rock-salt TbSe by r2SCAN+rVV10 => formation energy -2.06 eV per atom
RbPt4Si4 (space group I4/m, no. 87) by r2SCAN => formation energy -0.72 eV per atom
ordered Mg0.5Cd0.5SnP2 (space group I-4, no. 82) by r2SCAN => formation energy -0.30 eV per atom
Ba2SmInSe5 (space group Cmc21, no. 36) by r2SCAN+rVV10 => formation energy -1.94 eV per atom
MgPt2 (space group Fd-3m, no. 227) by r2SCAN => formation energy -0.58 eV per atom
ordered Sn0.125Ge0.875 (space group P-43m, no. 215) by r2SCAN => formation energy 0.04 eV per atom
KTaSBr4 (space group C2, no. 5) by HSE06+D3 => formation energy -1.24 eV per atom
CaHgPb (space group P63mc, no. 186) by r2SCAN+rVV10 => formation energy -0.53 eV per atom
ZnN2H4Te (space group P21) by r2SCAN+D4 => formation energy -0.24 eV per atom
Mg2ZrIn3 (space group Cmmm, no. 65) by r2SCAN => formation energy -0.29 eV per atom
Ta2GaP (space group P63/mmc, no. 194), without spin polarization by r2SCAN => formation energy -0.42 eV per atom
Y15CoO16(O2)8 (space group Cm, no. 8) by PBE0 => formation energy -2.93 eV per atom